A (100) slab of OsK2RbO4 (I-4m2) (9.5 Å slab) was studied in WC, where its magnetic moment equals 0.12 μB per atom.